monoclinic ordered Bi$_{2}$Te$_{2.5}$Se$_{0.5}$ (C2/m)
functional: r2SCAN+rVV10
states at the Fermi level: 0.037 per eV per atom

monoclinic Al$_{2}$Cu$_{4}$Y$_{3}$ (C2/m)
functional: r²SCAN
states at the Fermi level: 0.64 per eV per atom

Ir3Si2 (P-3m1)
functional: r²SCAN
states at the Fermi level: 0.20 per eV per atom

orthorhombic InAuZrMg (Pmmm)
functional: r²SCAN
states at the Fermi level: 0.53 per eV per atom

triclinic Ir$_{5}$Ru$_{2}$Ni$_{2}$ (P-1)
functional: r²SCAN
states at the Fermi level: 1.05 per eV per atom

CeGd3S4 (C2/m)
functional: r²SCAN
states at the Fermi level: 0.52 per eV per atom

Cs6PdSb2 (R-3m)
functional: r2SCAN+rVV10
states at the Fermi level: 0.035 per eV per atom

Sc2Cu2Sn (Cmmm)
functional: r²SCAN
states at the Fermi level: 0.80 per eV per atom

Y2HfRh5Ga2 (P4/mbm)
functional: r²SCAN
states at the Fermi level: 0.34 per eV per atom

orthorhombic FeCaO$_{3}$ (Imma)
functional: r2SCAN+U
states at the Fermi level: 0.11 per eV per atom

orthorhombic Ni$_{3}$Hf$_{2}$P$_{3}$ (Pnma)
functional: r²SCAN
states at the Fermi level: 0.43 per eV per atom

monoclinic AlRhY$_{2}$ (P2$_{1}$/m)
functional: r²SCAN
states at the Fermi level: 0.80 per eV per atom